crystal; symmetry; case; method; result
orthorhombic SnHfO₄; Cmmm; (100) surface plane, 10.2 Å film; DFT (r2SCAN); "mean nearest-neighbour (NN) spacing 2.016 Å; z_max − z_min of the slab's atomic positions 9.315 Å; minimum atomic pair distance r_min 1.957 Å"
WMn; Cmm2; (010) surface, 6.4 Å film; DFT (PBEsol); "mean nearest-neighbour (NN) spacing 2.502 Å; z_max − z_min of the slab's atomic positions 4.310 Å; minimum atomic pair distance r_min 2.424 Å"
3R-molybdenum disulfide; -; 2D sheet, 2 layers; PBE+D3(BJ); "mean nearest-neighbour (NN) spacing 2.401 Å; vertical distance between the top and bottom atoms 9.159 Å; average interlayer spacing 6.024 Å"
trigonal PtCu₂; P-3m1; (11-20) surface plane, 5.4 Å film; DFT (PBE); "mean nearest-neighbour (NN) spacing 2.506 Å; z_max − z_min of the slab's atomic positions 4.041 Å; minimum atomic pair distance r_min 2.460 Å"
Ga5P4Sb; Imm2; (100) surface, 4.0 Å film; DFT (PBE); "mean nearest-neighbour (NN) spacing 2.347 Å; z_max − z_min of the slab's atomic positions 3.510 Å; minimum atomic pair distance r_min 2.309 Å"
orthorhombic GdScSi₂; Amm2; (010) surface plane, 12.5 Å film; DFT (PBE); "mean nearest-neighbour (NN) spacing 2.650 Å; z_max − z_min of the slab's atomic positions 10.59 Å; minimum atomic pair distance r_min 2.385 Å"
tetragonal Ca₂Au₂Pb; P4/mbm; (100) surface plane, 7.9 Å film; DFT (PBEsol); "mean nearest-neighbour (NN) spacing 2.936 Å; z_max − z_min of the slab's atomic positions 6.244 Å; minimum atomic pair distance r_min 2.851 Å"
orthorhombic PtSn₄; Ccce; (001) surface plane, 9.6 Å film; DFT (PBEsol); "mean nearest-neighbour (NN) spacing 2.676 Å; z_max − z_min of the slab's atomic positions 8.346 Å; minimum atomic pair distance r_min 2.629 Å"
rock-salt yttrium nitride; Fm-3m; (001) surface plane, 12.3 Å film; DFT (r2SCAN); "mean nearest-neighbour (NN) spacing 2.375 Å; z_max − z_min of the slab's atomic positions 9.675 Å; minimum atomic pair distance r_min 2.343 Å"
E-phase TiNiSi; -; (010) surface plane, 3.6 Å film; DFT (PBEsol); "mean nearest-neighbour (NN) spacing 2.328 Å; z_max − z_min of the slab's atomic positions 2.187 Å; minimum atomic pair distance r_min 2.320 Å"
AlN (aluminum nitride); -; (10-10) surface plane, 5.4 Å film; DFT (PBE); "mean nearest-neighbour (NN) spacing 1.802 Å; z_max − z_min of the slab's atomic positions 3.519 Å; minimum atomic pair distance r_min 1.780 Å"
tetragonal YSc₄N₅; I4/m; (001) surface plane, 9.2 Å film; DFT (PBE); "mean nearest-neighbour (NN) spacing 2.217 Å; z_max − z_min of the slab's atomic positions 7.117 Å; minimum atomic pair distance r_min 2.187 Å"